Computed values

| Compound | Space group | Functional | Remark | Electro-optic coefficient r41 [pm/V] |
|---|---|---|---|---|
| alpha-TeO2 | P41212 | r2SCAN | signs depend on the cell's orientation | -0.51 |